According to r2SCAN with half a core hole, an O atom (of a hydroxyl; neighbours Ga at 1.95 Å (which has 4 O), Ga at 2.17 Å (5 O), Zn at 2.20 Å (5 O); H at 0.976 Å; 0.98 Å from the defect) at interstitial H (charge +1; as a hydroxyl; nearest metals Ga at 2.4 Å, Ga at 2.6 Å, Zn at 2.6 Å, Zn at 2.9 Å and Ga at 3.0 Å) in amorphous InGaZnO4 of low density (5.53 g/cm³) (remark: such values missed their lab check; a learned potential made the glass) has a shift of the onset of the O K-edge absorption (relative to the same atom without the defect) of 1.60 eV and a shift of the centroid of the O K-edge absorption (relative to the same atom without the defect) of 0.97 eV.
At the LAK with a full core hole on r2SCAN geometries level, an O atom (neighbours Ga at 1.85 Å (which has 4 O), Ga at 1.87 Å (4 O), Zn at 1.99 Å (3 O); 2.55 Å from the defect) at an O vacancy (charge 0; the missing O was bonded to 1 In, 2 Ga and 1 Zn; nearest metals In at 1.4 Å, Ga at 1.8 Å, Zn at 2.5 Å, Ga at 2.5 Å and Ga at 3.5 Å) in amorphous indium gallium zinc oxide with an atomic ratio of In:Ga:Zn = 1:2:1 (remark: such values missed their lab check; a learned potential made the glass) shows a shift of the onset of the O K-edge absorption (relative to the same atom without the defect) of -0.06 eV and a shift of the centroid of the O K-edge absorption (relative to the same atom without the defect) of 0.04 eV.
According to r2SCAN with half a core hole, an O atom (of a hydroxyl; neighbours Zn at 2.09 Å (which has 4 O), In at 2.19 Å (6 O), In at 2.20 Å (6 O); H at 0.998 Å; 1.0 Å from the defect) at interstitial H (charge +1; as a hydroxyl; nearest metals In at 2.6 Å, Zn at 2.7 Å, In at 2.7 Å, In at 2.7 Å and In at 2.8 Å) in amorphous indium gallium zinc oxide with an atomic ratio of In:Ga:Zn = 2:1:2 (remark: such values missed their lab check; a learned potential made the glass) has a shift of the onset of the O K-edge absorption (relative to the same atom without the defect) of 2.46 eV and a shift of the centroid of the O K-edge absorption (relative to the same atom without the defect) of 1.78 eV.
At the r2SCAN with a full core hole level, an O atom (neighbours In at 2.08 Å (which has 5 O), In at 2.13 Å (5 O), In at 2.38 Å (6 O), In at 2.64 Å (6 O); 3.89 Å from the defect) at an O vacancy (charge 0; the missing O was bonded to 4 In; nearest metals In at 1.8 Å, In at 2.2 Å, In at 2.9 Å, In at 3.0 Å and In at 3.1 Å) in amorphous In2O3 (remark: such values missed their lab check; a learned potential made the glass; it may ionize in a larger cell; includes a lasting rearrangement of the glass) shows a shift of the onset of the O K-edge absorption (relative to the same atom without the defect) of 0.23 eV and a shift of the centroid of the O K-edge absorption (relative to the same atom without the defect) of 0.04 eV.
At the r2SCAN with a full core hole level, an O atom (neighbours Zn at 2.00 Å (which has 4 O), In at 2.17 Å (6 O), In at 2.17 Å (5 O), In at 2.20 Å (5 O); 2.75 Å from the defect) at an O vacancy (charge +2; the missing O was bonded to 3 In and 1 Zn; nearest metals In at 2.3 Å, In at 2.3 Å, Zn at 2.6 Å, In at 2.6 Å and In at 3.7 Å) in amorphous indium gallium zinc oxide with an atomic ratio of In:Ga:Zn = 5:1:3 (remark: such values missed their lab check; a learned potential made the glass) shows a shift of the onset of the O K-edge absorption (relative to the same atom without the defect) of -0.49 eV and a shift of the centroid of the O K-edge absorption (relative to the same atom without the defect) of -0.01 eV.
At the LAK with a full core hole on r2SCAN geometries level, an O atom (neighbours Ga at 1.86 Å (which has 4 O), Zn at 2.12 Å (4 O), In at 2.16 Å (5 O), Zn at 2.18 Å (4 O); 2.54 Å from the defect) at an O vacancy (charge +2; the missing O was bonded to 1 In, 1 Ga and 2 Zn; nearest metals In at 2.3 Å, Zn at 2.4 Å, Zn at 2.5 Å, Ga at 3.1 Å and Zn at 3.2 Å) in amorphous indium gallium zinc oxide with an atomic ratio of In:Ga:Zn = 4:1:1 (remark: such values missed their lab check; a learned potential made the glass; includes a lasting rearrangement of the glass) shows a shift of the onset of the O K-edge absorption (relative to the same atom without the defect) of -0.27 eV and a shift of the centroid of the O K-edge absorption (relative to the same atom without the defect) of 0.04 eV.